Compound; System; Method; Wiberg bond order (WBO) of the tantalum–oxygen bond to the leaving group
intermediate 1 in the scission of the Ta-O bond of Ta₂O₅ (cluster model TaO(OH)₂-OTaO(OH)₂) by the HF₂⁻ anion in an aqueous medium; "3 further explicit waters, etchant at 1 mol/L, a path on which the metal first binds the new group; at this point: with the bond whole and a new group other than water on the metal"; ωB97M-V/SMD//B3LYP-D4; 0.48